First-principles data

crystal	system	theory	remark	result
amorphous InGaZnO4 with 2 F substituted for each O at 0.9 per nm², from the bare surface	recoil ejection of F from the surface, kick along the outward normal to the F atom, which has 1 F-In and 1 F-Ga bonds to the surface and is outermost, 1.16 nm² cell at 0 K, one trajectory after a recoil of 6.613 eV	r²SCAN molecular dynamics	a learned potential made the glass	restoring force F acting on the recoiling F atom at 6.74 fs 2.87 eV/Å; restoring force F acting on the recoiling F atom at 14.35 fs 2.76 eV/Å; restoring force F acting on the recoiling F atom at 21.78 fs 2.18 eV/Å; restoring force F acting on the recoiling F atom at 32.32 fs 1.34 eV/Å; restoring force F acting on the recoiling F atom at 44.68 fs 0.73 eV/Å; restoring force F acting on the recoiling F atom at 58.57 fs 0.43 eV/Å
TiN(100) slab, bare before N was replaced by 3 F at 8.4 per nm²	recoil ejection of F from the surface, PKA: outermost F with 1 F–Ti bond to the surface, E_PKA = 7.522 eV, direction: outward normal, cell: 0.71 nm², temperature: 0 K, one trajectory	r²SCAN molecular dynamics	the fragment may still share charge with the slab where its flight was stopped	restoring force F acting on the recoiling F atom at 6.35 fs 3.33 eV/Å; restoring force F acting on the recoiling F atom at 13.54 fs 2.79 eV/Å; restoring force F acting on the recoiling F atom at 20.4 fs 2.05 eV/Å; restoring force F acting on the recoiling F atom at 29.74 fs 1.28 eV/Å; restoring force F acting on the recoiling F atom at 40.13 fs 0.57 eV/Å; restoring force F acting on the recoiling F atom at 51.31 fs 0.43 eV/Å